Computed values

Within PBE0-D3(BJ), gaseous [AlH2Br]2 is found to have a M···M distance (M = central atom) of 2.853 angstrom.